First-principles data

1. tetragonal IrIn2O6 (iridium indium oxide) (P42/mnm, No. 136): DFT-PBEsol (remark: doubtful) lowest optical-branch frequency at the BZ center (negative for an imaginary mode) 54.96 1/cm
2. trigonal Ni-Cu-Al compound Ni2CuAl2 (P3m1, No. 156): SevenNet-l3i5 (machine-learned potential) lowest optical-branch frequency at the BZ center (negative for an imaginary mode) 69.91 1/cm
3. SrMg5P4 (P-3m1): DFT-PBEsol lowest optical-branch frequency at the BZ center (negative for an imaginary mode) 87.76 1/cm
4. monoclinic Ba5Bi2O2 (barium bismuth oxide) (C2/m, No. 12): DFT-PBEsol lowest optical-branch frequency at the BZ center (negative for an imaginary mode) 34.71 1/cm
5. trigonal La3As2S (P-3m1, No. 164): DFT-PBEsol lowest optical-branch frequency at the BZ center (negative for an imaginary mode) 81.36 1/cm
6. rhombohedral Nb2CSb (R-3m, No. 166): DFT-PBEsol lowest optical-branch frequency at the BZ center (negative for an imaginary mode) 91.87 1/cm
7. tetragonal Nb-Pt compound Nb8Pt (I4/mmm, No. 139): SevenNet-l3i5 (machine-learned potential) lowest optical-branch frequency at the BZ center (negative for an imaginary mode) 68.02 1/cm
8. tetragonal Ba-Au-In compound BaAuIn3 (I4mm, No. 107): DFT-PBEsol lowest optical-branch frequency at the BZ center (negative for an imaginary mode) 44.61 1/cm